MgTiF6 [R-3] was studied in r2SCAN, where its modulus of rigidity (G) equals 31 GPa and its Young's modulus (Y) equals 58 GPa.

Ba6Fe4Ga2O21Si3 [P2] was studied in r2SCAN+U, where its modulus of rigidity (G) equals 38 GPa and its Young's modulus (Y) equals 99 GPa.

Fe2K3O18ScSe6 [P-31m] was studied in r2SCAN, where its modulus of rigidity (G) equals 21 GPa and its Young's modulus (Y) equals 55 GPa.

Al7Mg5O16 [P2/m] was studied in r2SCAN, where its modulus of rigidity (G) equals 88 GPa and its Young's modulus (Y) equals 228 GPa.

BeS4Zn3 [R3m] was studied in r2SCAN, where its modulus of rigidity (G) equals 40 GPa and its Young's modulus (Y) equals 102 GPa.

B4La2PtRh5 [Pmmm] was studied in r2SCAN, where its modulus of rigidity (G) equals 106 GPa and its Young's modulus (Y) equals 273 GPa.

Within r2SCAN+rVV10, Ag2GeTe4Zn [I-42m] is found to have a modulus of rigidity (G) of 15 GPa and a Young's modulus (Y) of 42 GPa.

Within r2SCAN, Ca2Sc4SiSe5 [P2/m] is found to have a modulus of rigidity (G) of 49 GPa and a Young's modulus (Y) of 120 GPa.